{"compound": "a Si dangling bond (backed by two Si and one Ge) with added SH near the interface of SiO2 on Si0.5Ge0.5(001) strained to Si", "system": "0.8 Å into the Si0.5Ge0.5 from interface 2", "method": "r²SCAN", "remark": "one site in one model; the site was built around H, so may be tight; a lower structure may be missing; its depth differs with its charge; not checked against measurements", "BE relative to a free SH radical (positive = bound), charge state 0 initial and final [eV]": 2.48, "binding energy (positive if bound) relative to a free SH radical, Fermi level at the VBM of Si0.5Ge0.5 [eV]": 2.48, "E_b relative to an isolated SH radical (positive if bound), E_F at midgap of Si0.5Ge0.5 [eV]": 2.47, "E_b(SH) relative to the isolated SH radical, E_b > 0 if bound, E_F = E_C of Si0.5Ge0.5 [eV]": 2.26}